Computed values

1. adsorbed SnCl₄ on unpassivated Ge(100) with a p(2×2) buckled-dimer reconstruction, coverage 0.78 per nm², reacted: split into SnCl3 (on Ge) and Cl (on Ge), 1 Sn-Cl bond opened: r²SCAN+rVV10 (remark: this method missed its lab check; other products may be lower) adsorption energy with surface reaction, referenced to the gas-phase molecule (exothermic negative) -2.99 eV
2. In-Zn-O in the amorphous phase (In:Zn at. ratio 1:1), O atom (bonded to 3 In and 1 Zn; 3.87 Å from the defect) at interstitial H (charge -1; as a hydroxyl; nearest metals Zn at 2.4 Å, Zn at 2.5 Å, In at 2.5 Å, In at 2.6 Å and In at 2.7 Å): r²SCAN (remark: not checked against measurements; a learned potential made the glass; it may ionize in a larger cell; metals trap two of the electrons, and in HSE06 such forms are almost never as stable as charge +1; includes a lasting rearrangement of the glass; without the cell's charged background, about 0.2 eV higher per unit of positive charge; with the core hole its sign may differ) initial-state contribution to the O 1s binding energy shift from the average over O atoms in the defect-free film -0.18 eV, change in the atom's initial-state O 1s binding energy on introducing the defect -0.07 eV
3. InGaZnO₄ (IGZO) (P2/m), Ga-O pair (Ga_Zn–Oᵢ), Ga and Zn ordered in rows, charge 0, spin 1/2, about C1 symmetry, nucleus: O with 2 Ga at 1.81 to 1.88 Å, part of the defect and with the most spin: DD-PBE0 on HSE06 geometries (remark: this charge is never the stable one) ¹⁷O A_iso -55.2 MHz, uniaxial hyperfine constant b of the oxygen-17 nucleus (A∥ = a + 2b) -91.4 MHz, integrated spin magnetization in the atom's Voronoi volume 0.550 electrons
4. In-Ga-O in the amorphous phase (In:Ga at. ratio 1:5), In atom (neighbours O at 2.06, 2.09, 2.14, 2.19, 2.34 and 2.45 Å; nearest metal Ga at 3.17 Å; 5.13 Å from the defect) at an O vacancy (charge +1; the missing O was bonded to 3 Ga; nearest metals Ga at 1.7 Å, Ga at 1.9 Å, Ga at 2.2 Å, Ga at 3.4 Å and Ga at 3.5 Å): LAK on r²SCAN geometries (remark: not checked against measurements; a learned potential made the glass; the isotropic part lacks core polarization; this form is never the stable one in HSE06) A_iso(¹¹⁵In) 69.1 MHz, ¹¹⁵In hyperfine coupling tensor principal component (smallest in magnitude) 67.5 MHz, ¹¹⁵In hyperfine coupling tensor principal component (intermediate in magnitude) 67.6 MHz, ¹¹⁵In HFCC (largest-magnitude principal component) 72.1 MHz
5. bare Mo(110), Mo(C6H6)2 adsorbed on a full inhibitor layer of acetic acid (bound by AcOH → C2H3O* + O* + ½ H2; 3.9 per nm²), less one molecule per cell,, 1.54 nm² cell, gas at 10 Pa: transition-state theory on optB88-vdW//r²SCAN+rVV10 (remark: not checked against measurements; a structure isn't fully relaxed; with estimated vibrations) common logarithm of the fraction of sites occupied by the intact molecule at equilibrium at 250 °C, disregarding reactions -1.5
6. CH₂CHCHC* dissociation to CHCHCHC* + H* on the RhAl(110) surface exposing both Al and Rh: r²SCAN+rVV10//rev-vdW-DF2 (remark: not checked against measurements) ΔE_rxn (species adsorbed separately) 0.00 eV
7. hydroxylated monoclinic ZrO₂(1̄11) slab carrying 2.3 terminal OH groups, 2.3 bridging OH groups and 2.3 H₂O molecules per square nanometer, band of the O-H stretch of hydrogen-bonded OH2 bonded to Zr (3 modes per cell), lateral cell size 1.3 nm²: GGA-PBEsol (remark: not checked against measurements; rough, from few k-points) sum of the two in-plane components of the infrared intensity per cell 7000 km/mol
8. amorphous Hf2Si2O5N2, reaction Hf-N + NH3 → Hf-NH2 + H-N of one molecule with one Hf-N bond, at one 2.06 Å bond picked for a low transition state, with the attacked Hf bonded to 3 O and 2 N, and the leaving N to 4 Hf at angles of 94°, 103° and 136° to the bond, with the molecule beside it, before it reacts: r²SCAN+rVV10 (remark: a learned potential made the glass) net Bader charge of the hafnium atom under attack 2.56 e, net Bader charge on the departing N -1.70 e, QTAIM charge of the molecule's N atom -1.32 e, Bader effective charge of the H atom that undergoes transfer 0.44 e
9. α-cristobalite SiO2(101) with 4.9 single silanols per nm², N atom (in C4H14N3Zr; bonded to 2 C and Zr; one of 2 alike) of the adsorbed product of the step O-Zr(NMe2)3* + NH3 → O-Zr(NH2)(NMe2)2* + HNMe2 (earlier: Zr(NMe2)4 binds at O-H and loses NMe2 as HNMe2), coverage 0.61 per nm²: PBEsol ΔSCF on r²SCAN+rVV10 geometries (remark: its lab check passed, but had no case like this; the product may have lower forms) N 1s core-electron binding energy (CEBE) from the adsorbate-free substrate's vacuum level on a scale anchored to one measured line 403.20 eV
10. F on O's site in amorphous In-Ga-Zn oxide (In:Ga:Zn = 1:3:2), at an O site originally bonded to Ga at 1.84 Å, Zn at 1.98 Å, Ga at 2.01 Å, Zn at 2.16 Å: HISS (remark: a learned potential made the glass; not checked against measurements; one site in one model) O-vacancy filling reaction energy vs. ½F₂ (q_empty = 0, q_filled = +1, E_F at CBM, favorable below zero) -3.98 eV, O-vacancy filling reaction energy vs. ½F₂ (q_empty = +2, q_filled = +1, E_F at CBM, favorable below zero) -4.51 eV
11. amorphous indium gallium zinc oxide with an atomic ratio of In:Ga:Zn = 1:1:2, Ga atom (bonded to 4 O; 3.44 Å from the defect) at an O vacancy holding one H (charge -1; as H on metal; the missing O was bonded to 1 In and 2 Zn; nearest metals Zn at 1.6 Å, Zn at 1.9 Å, In at 2.0 Å, Zn at 3.0 Å and Zn at 3.1 Å): HSE06 on r²SCAN geometries (remark: such values missed their lab check; a learned potential made the glass; it may ionize in a larger cell; metals trap two of the electrons, and in HSE06 such forms are almost never as stable as charge +1) ⁷¹Ga quadrupole coupling constant (C_Q) 15.8 MHz
12. a free-standing (010) film of 6 cation layers cut from monoclinic (P21/c) HfO2, with 2 × (O replaced by 2 F) on each face per 26 Å² cell: r²SCAN+rVV10 (remark: not checked against measurements) interlayer relaxation between cation layers 1 and 2 relative to the bulk (numbered from the surface, averaged over both faces) 0.6 %, interlayer relaxation between cation layers 2 and 3 relative to the bulk (numbered from the surface, averaged over both faces) 0.1 %, interlayer relaxation between cation layers 3 and 4 relative to the bulk (numbered from the surface, averaged over both faces) 0.0 %
13. amorphous indium gallium zinc oxide with an atomic ratio of In:Ga:Zn = 3:2:1, O atom (bonded to 3 In; 3.19 Å from the defect) at an O vacancy (charge 0; the missing O was bonded to 2 In, 1 Ga and 1 Zn; nearest metals Zn at 1.7 Å, Ga at 1.7 Å, In at 2.6 Å, In at 3.0 Å and In at 3.7 Å): LAK on r²SCAN geometries (remark: such values missed their lab check; a learned potential made the glass) C_Q (e²qQ/h) of ¹⁷O 4.92 MHz
14. reaction Ru(cymene)(tmm)* → Ru(cyclo[C(C(CH3)2)CHCHC(CH3)CHCH])(tmm)* + H* on Ru(0001), cymene: p-cymene, tmm: trimethylenemethane: RPBE//rev-vdW-DF2 (remark: this method puts whole depositions too far uphill) ΔE_rxn (species adsorbed separately) -2.24 eV
15. BC* on Si-terminated PtSi(011) (setting with b < a < c): optB88-vdW//rev-vdW-DF2 (remark: the same calculation in rev-vdW-DF2 missed its lab check; the surface itself rearranges) ΔE_f (vs. BH₃(g), CH₄(g), H₂(g)) 2.34 eV
16. (0001) slab in vacuum with 4 cation layers cleaved from bulk wurtzite ZnO (space group P6_3mc), bare, faces named by its polarization as cut: r²SCAN+rVV10 (remark: not checked against measurements; the film left that phase as it relaxed, and what it became depends on the search) surface excess energy per unit area relative to the parent crystal, averaged over both sides 1.408 J/m2, excess energy over wurtzite bulk (P63mc) 397.2 meV per cation, difference in vacuum energy level, positively poled face minus negatively poled face 0.00 eV
17. bare W(110), reaction HfCp2Me2 → Hf(C5H5)2Me* + Me* (HfCp2Me2 = bis(cyclopentadienyl)dimethylhafnium) at a full inhibitor layer of acetylacetone (enol) (bound by Hacac → C5H7O2* + ½ H2; 2.7 per nm²), less one molecule per cell,, 1.48 nm² cell: optB88-vdW//r²SCAN+rVV10 (remark: not checked against measurements) energy of the adsorbed products relative to the separated reactants -0.74 eV
18. free-standing (011) slab of monoclinic (P21/c) Hf₀.₅Zr₀.₅O₂ with 8 cation layers, 1 H₂O adsorbed on each side of the slab per 38 Å² cell, alternating Hf and Zr cation planes: one-shot HSE06 on r²SCAN+rVV10 orbitals and geometries (remark: the same calculation in r2SCAN+rVV10 missed its lab check) surface energy per unit area (mean of both faces, relative to the crystal and free H2O at 0 K) 0.6 J/m2, adsorption energy per H₂O relative to the bare film (negative if favorable) -2.147 eV
19. an isolated pair of neutral H and Rh atoms, lowest electronic state found, relative to the separate atoms: scalar-relativistic LDA (remark: not checked against measurements) interaction potential at an internuclear distance of 0.05 Å 8504.1 eV, interaction potential at an internuclear distance of 0.07 Å 5315.4 eV, interaction potential at an internuclear distance of 0.1 Å 3099.7 eV, interaction potential at an internuclear distance of 0.125 Å 2143.5 eV, interaction potential at an internuclear distance of 0.15 Å 1554.1 eV, interaction potential at an internuclear distance of 0.2 Å 909.8 eV
20. Ca₃Tl₅ (Cmcm), crystal structure from r2SCAN, cell edges b, a, c in order of increasing length: HSE (ρ₀λ)_a, constant mean free path 24.9 ×10⁻¹⁶ Ω m², ρ₀λ product along b (constant mean free path approximation) 27.7 ×10⁻¹⁶ Ω m², (ρ₀λ)_c, constant mean free path 25.0 ×10⁻¹⁶ Ω m², ρ·λ (constant-MFP model, with ρ taken as 3/Tr σ) 25.8 ×10⁻¹⁶ Ω m²
21. gaseous HfF2Cl⁺, singlet, cation of: chlorodifluorohafnium: ωB97X-D3(BJ) E_ZPE 0.145 eV
22. InN (indium nitride) (P6₃mc), I_2 stacking fault on (0001), ε_xx = ε_yy = −2% with x and y in the plane, one per 52 Å in a periodic cell: HSE06 on r²SCAN geometries (remark: not checked against measurements) calculated band-gap shrinkage 0.051 eV, valence band edge shift with respect to the perfect crystal 0.027 eV, CBM shift relative to the perfect crystal -0.023 eV, calculated E_g without the fault 0.671 eV
23. silyl-transfer reaction SnCl₂ + SiH₄ → Sn(SiH₃)Cl + HCl in the gas phase: ωB97M-V//ωB97X-D3(BJ) Eckart-barrier tunneling enhancement factor at the highest saddle point at 100 °C 1.6, Eckart-barrier tunneling enhancement factor at the highest saddle point at 200 °C 1.3, Eckart-barrier tunneling enhancement factor at the highest saddle point at 300 °C 1.2, Eckart-barrier tunneling enhancement factor at the highest saddle point at 400 °C 1.2
24. Al-terminated L12 Al3Sc(100) with 15.7 O atoms per nm², deposited at random and annealed, arithmetic mean, n = 2 samples, simulation cell 134 Å² in area: LAK + Boltzmann transport (remark: the same calculation in r2SCAN missed its lab check on pure metals) surface diffuseness 1 − p (0 = fully specular) 0.601, surface-scattering contribution to the resistivity–thickness product per surface, thick-film limit 16.15 μΩ cm nm